Simulation summary

Compound	Case	Method	Remark	Result
GaF3(01-12) at its sixfold site	reaction Ga* + F* + C2H6(g) → Ga(C2H5)* + HF(g) at a top Ga atom (originally bonded to 6 F), 2.01 nm² cell	r2SCAN+rVV10	not checked against measurements; a state may be metastable	energy of reaction for ligand uptake 0.77 eV
polar orthorhombic Hf0.75Zr0.25O2 with Si substituting for 6.25% of the cations	cell and ions relaxed to zero stress, single Hf23Zr7Si2O64 SQS cell, single-domain state, 1 along the long axis, 3 along P measured from the fluorite phase	LDA	not checked against measurements	thin-film piezoelectric coefficient d33,f along c, substrate-clamped -4.91 pm/V